Calculated properties

gaseous Mo(NtBu)2Br2, name: dibromobis(tert-butylimido)molybdenum; PBE0-D3(BJ)//ωB97X-D3(BJ) (remark: not checked against measurements); ionization energy without geometry relaxation: 8.52 eV; IP_ad: 7.90 eV; EA (vertical): 1.10 eV; AEA: 1.72 eV; negative-ion vertical detachment energy: 2.19 eV